Compound; Space group; Method; Remark; ΔE_f [eV/atom]; experiment
Ti6CoPt; I4/mmm, no. 139; PET-OMat-S (machine-learned potential); -; -0.34; -
Nb3WCo8Al4; Pm-3m, no. 221; SCAN+rVV10; doubtful: it includes the strain energy of another functional's geometry; -0.51; -
PtCo3Al4; P4/mmm, no. 123; HSE06; doubtful: it includes the strain energy of another functional's geometry; -0.61; -
La2RhPt3Pb4; P-4m2, no. 115; PET-OMAD-S (machine-learned potential); -; -0.46; -
Hf4AuCdC2; P-6m2, no. 187; r²SCAN; -; -0.76; -
C15 TaV2; Fd-3m; r²SCAN; doubtful: it includes the strain energy of another functional's geometry; -0.11; -
dimolybdenum boride; P-31m, no. 162; LAK; doubtful: it includes the strain energy of another functional's geometry; -0.13; Mo2B (I4/mcm): formation enthalpy -25.5 kcal/mol (298 K)
Co4Pd5Ni; P2/m; PBEsol; -; 0.07; -
ordered Hf0.5Ti0.5MoN; Pm, no. 6; LAK; doubtful: it includes the strain energy of another functional's geometry; -0.87; -
Mn5Co; Pmmm, no. 47; r²SCAN; doubtful: it includes the strain energy of another functional's geometry; 0.50; -
CoPtSi; P6_3/mmc, no. 194; MACE-MPA-0 (machine-learned potential); -; -0.42; -
AuCu4Ni2; P-1, no. 2; PET-OMat-S (machine-learned potential); -; 0.01; -
HfNbGaC; Pm, no. 6; PBEsol; -; -0.71; -
CaMnSb2; P4/nmm, no. 129; r²SCAN; -; -0.70; -
La2In2SeS5; Cm; r2SCAN+D3(BJ); -; -1.54; -
Ga4S2Se3Te; Pm; LDA; doubtful: it includes the strain energy of another functional's geometry; -0.49; -